Calculated properties

Compound  Space group  Functional  Density [g/cm³]  Energy above competing phases [meV/atom]  Cohesive energy [eV/atom]
PbSn(CN2)2  Pmc21  r2SCAN+rVV10  5.55  85  5.08